Compound	Space group	Case	Theory	Mean atomic volume [A^3/atom]
ScNbCN	P-6m2	2 + 2 superlattice	PBEsol	11.1